Calculated properties

GaAs, As-Te pair (As_Ga–Te_As), charge 0, spin 1/2, about C3v symmetry, nucleus: As with 4 Ga at 2.44 to 2.45 Å, 5.53 Å from the atom with the most spin, mean of 3 alike / DD-PBE0 on HSE06 geometries / CQ(⁷⁵As): -12.1 MHz / ∫(ρ↑ − ρ↓) dV over the atom's Voronoi cell: 0.013 electrons